[DFT-LDA] MgMn6Ga6 (space group P6/mmm): density of states within about 0.4 eV of the Fermi level = 1.107 states/eV per atom, spin polarisation near the Fermi level = 34.58 %, largest spin moment on one atom = 1.099 μB
[r2SCAN meta-GGA] V5B2Si (space group I4/mcm), +3% uniaxial strain along [110], other dimensions held: density of states within about 0.4 eV of the Fermi level = 0.449 states/eV per atom, uniaxial stress, positive in tension = 13.04 GPa
[DFT (PBEsol)] MnIrSi (space group Pnma): density of states within about 0.4 eV of the Fermi level = 0.551 states/eV per atom, spin polarisation near the Fermi level = -17.67 %, largest spin moment on one atom = 3.216 μB; vs measured: ordered moment = 3.8 μB (for Mn, non-collinear cycloidal magnetic structure, neutron scattering)
[AM05] SrCaPt10 (space group P6/mmm): density of states within about 0.4 eV of the Fermi level = 0.722 states/eV per atom
[DFT (PBE)] AgCu11Al4 (space group P-4m2), +0.5% biaxial strain in the (001) plane: density of states within about 0.4 eV of the Fermi level = 0.306 states/eV per atom, mean in-plane stress, positive in tension = 0.750 GPa
[DFT-LDA] WMoTe4 (space group Pm), +2% biaxial strain in the (001) plane: density of states within about 0.4 eV of the Fermi level = 0.360 states/eV per atom
[DFT (PBE)] HfW2TiO8 (space group P2/m), +1.2% biaxial strain in the (001) plane: density of states within about 0.4 eV of the Fermi level = 0.563 states/eV per atom
[LAK] W3NbSi8 (space group C2/m): density of states within about 0.4 eV of the Fermi level = 0.201 states/eV per atom
[DFT-LDA] Cu2PBr (space group P-6m2), at 4 GPa: density of states within about 0.4 eV of the Fermi level = 0.332 states/eV per atom
[DFT (PBE)] K3BiNb2O9 (space group P4mm), +3.6% biaxial strain in the (001) plane, other dimensions held: density of states within about 0.4 eV of the Fermi level = 0.212 states/eV per atom, mean in-plane stress, positive in tension = 10.02 GPa
[SCAN] W3MoGe2Si6 (space group C2/m), -2% biaxial strain in the (100) plane: density of states within about 0.4 eV of the Fermi level = 0.120 states/eV per atom
[DFT (PBE)] MoPt2Si3 (space group Pmc21): density of states within about 0.4 eV of the Fermi level = 0.227 states/eV per atom
[LAK] Ge4WSiO8 (space group P2/m): density of states within about 0.4 eV of the Fermi level = 0.174 states/eV per atom
[optB88-vdW] Cu6SeS5 (space group P3m1), at 1.5 GPa: density of states within about 0.4 eV of the Fermi level = 0.342 states/eV per atom
[DFT (PBE)] HfZr2TiS8 (space group Pmm2) (remark: doubtful): density of states within about 0.4 eV of the Fermi level = 0.344 states/eV per atom, spin polarisation near the Fermi level = 25.65 %
[PBE+D2] FeCl2 (ferrous chloride) (space group C2/m) (remark: not the ground state; doubtful): density of states within about 0.4 eV of the Fermi level = 0.902 states/eV per atom
[DFT (PBEsol)] Th2CoN3 (space group Immm): density of states within about 0.4 eV of the Fermi level = 0.406 states/eV per atom
[PW91] cubic strontium ferrate(IV), spins ferromagnetic: density of states within about 0.4 eV of the Fermi level = 0.249 states/eV per atom, spin polarisation near the Fermi level = -30.95 %, largest spin moment on one atom = 2.855 μB; vs measured: SrFeO3 (perovskite, Pm-3m): ordered moment = 2.7 μB (for Fe, 77 K, helical spin structure)
[DFT (PBEsol)] CsW2O6 (space group Fd-3m), +2% biaxial strain in the (001) plane, other dimensions held (remark: doubtful): density of states within about 0.4 eV of the Fermi level = 0.501 states/eV per atom
[r2SCAN meta-GGA] NbTaSi2 (space group Pmm2), at 2.5 GPa: density of states within about 0.4 eV of the Fermi level = 0.435 states/eV per atom
[DFT (PBE)] NbSn3Se8 (space group Cmmm), at 1 GPa (remark: doubtful: the cells may differ in a second way, such as a distortion that only some of them made, so their differences needn't come from the stated change): density of states within about 0.4 eV of the Fermi level = 0.565 states/eV per atom
[DFT (PBEsol)] V2Al5 (space group P4/mbm), -0.5% uniaxial strain along [100]: density of states within about 0.4 eV of the Fermi level = 0.595 states/eV per atom, energy relative to the unstrained cell = 0.258 meV/atom, uniaxial stress, positive in tension = -1.127 GPa
[DFT-LDA] W3ReSe8 (space group P-6m2), +0.8% uniaxial strain along [11-20]: density of states within about 0.4 eV of the Fermi level = 0.255 states/eV per atom, largest spin moment on one atom = 0.000 μB
[PBE+D3(BJ)] Ba2AuGaF8 (space group P4mm): density of states within about 0.4 eV of the Fermi level = 0.139 states/eV per atom
[revPBE] CdMnO2 (space group Pmmm): density of states within about 0.4 eV of the Fermi level = 0.054 states/eV per atom, largest spin moment on one atom = 4.448 μB
[DFT (PBEsol)] ZrTa6C7 (space group R-3m), +2% uniaxial strain along [0001], other dimensions held: density of states within about 0.4 eV of the Fermi level = 0.303 states/eV per atom, energy relative to the unstrained cell = 7.850 meV/atom, uniaxial stress, positive in tension = 11.05 GPa
[LAK] HfSi7C4Ge4 (space group P3m1): density of states within about 0.4 eV of the Fermi level = 0.263 states/eV per atom
[DFT-LDA] LiHg5O3F5 (space group R3m), on the lattice of LiCd5O3F5 (remark: doubtful): density of states within about 0.4 eV of the Fermi level = 0.123 states/eV per atom
[DFT-LDA] NiMn (space group P4/mmm), on the lattice of PtMn (remark: doubtful: the run may have ended in a false, metastable or unconverged electronic or spin state): density of states within about 0.4 eV of the Fermi level = 0.995 states/eV per atom, largest spin moment on one atom = 3.242 μB
[DFT-LDA] simple cubic bismuth (remark: doubtful): density of states within about 0.4 eV of the Fermi level = 0.596 states/eV per atom, energy relative to the R-3m structure = 36.17 meV/atom, Drude plasma energy (along c) = 11.49 eV, resistivity times mean free path, ρλ (in the basal plane) = 6.548 10⁻¹⁶ Ω m², resistivity times mean free path, ρλ (along c) = 6.717 10⁻¹⁶ Ω m²
[DFT (PBEsol)] TaFeGe (space group P-62m), spins ferromagnetic: density of states within about 0.4 eV of the Fermi level = 0.786 states/eV per atom, largest spin moment on one atom = 0.000 μB
[r2SCAN meta-GGA] Pd2Si (space group Pnnm), at 5 GPa: density of states within about 0.4 eV of the Fermi level = 0.405 states/eV per atom